Compound; Symmetry; Functional; Shear modulus [GPa]; Young's modulus (Y) [GPa]; Lateral contraction ratio ν; ρ_calc [g/cc]; B [GPa]; Universal anisotropy index A^U
Y₂Cu₆Al; P3̄m1, no. 164; r²SCAN; 33.5; 90.9; 0.36; 6.79; 104; 1.3